Computed values

Sn5GeSi3C [Cm] (-4.5% biaxial strain in the (001) plane) was studied in PET-OMat-S (machine-learned potential), where its lowest optical-branch frequency at the BZ center (negative for an imaginary mode) equals 38.98 cm^-1.
Within vdW-DF-cx, Rb2CdF6 [Fm-3m] is found to have a lowest optical-branch frequency at the BZ center (negative for an imaginary mode) of 20.14 cm^-1.
Within r²SCAN, ordered Mg0.5Cd0.5Ga2O4 [F-43m] is found to have a lowest optical-branch frequency at the BZ center (negative for an imaginary mode) of 135.4 cm^-1, a lattice thermal conductivity at 300 K, averaged over x, y and z of 10.65 W/m-K and an average κL at 300 K (isotopically pure) of 10.78 W/m-K.
ordered CdSiAs0.5P1.5 [C2] (in the unit cell of Cd2Ge2AsP3) was studied in HSE, where its lowest optical-branch frequency at the BZ center (negative for an imaginary mode) equals 68.82 cm^-1.
C2BrNO [P-1] (1.5 GPa) was studied in HSE06+D3, where its lowest optical-branch frequency at the BZ center (negative for an imaginary mode) equals 43.52 cm^-1.
NbAu5 [Cmmm] (-0.8% strain applied along the [001] axis) was studied in MACE-MPA-0 (machine-learned potential) (remark: doubtful: it relaxed to a cell whose proportions differ from the given one's by over 8%), where its lowest optical-branch frequency at the BZ center (negative for an imaginary mode) equals 55.36 cm^-1.
GaAsO4 [F-43m] was studied in r²SCAN, where its lowest optical-branch frequency at the BZ center (negative for an imaginary mode) equals -145.8 cm^-1, its relative permittivity εr (electronic contribution, averaged over directions) equals 2.217, its polarization-averaged long-wavelength refractive index equals 1.489 and its birefringence Δn (ne − no) equals 0.000.
ordered InSe0.25S0.75 [Cm] (biaxial ε∥ = +1%, (100) plane) was studied in r²SCAN+D3(BJ), where its lowest optical-branch frequency at the BZ center (negative for an imaginary mode) equals 45.92 cm^-1.
CrB-type VB (+2.4% biaxial strain in (100), no Poisson relaxation) was studied in r²SCAN, where its lowest optical-branch frequency at the BZ center (negative for an imaginary mode) equals 266.1 cm^-1.
Sc2TiSiC [P4/mmm] (in the unit cell of Sc2TiGaC) was studied in MACE-MPA-0 (machine-learned potential), where its lowest optical-branch frequency at the BZ center (negative for an imaginary mode) equals 102.7 cm^-1.
Within PET-OMAD-S (machine-learned potential), Pd3Zn [I4/mmm] is found to have a lowest optical-branch frequency at the BZ center (negative for an imaginary mode) of 127.7 cm^-1.
Within GGA-PBEsol, Ga2AlP2As [P3m1] is found to have a lowest optical-branch frequency at the BZ center (negative for an imaginary mode) of 66.83 cm^-1, a relative permittivity εr (electronic contribution, averaged over directions) of 10.50 and a polarization-averaged long-wavelength refractive index of 3.241.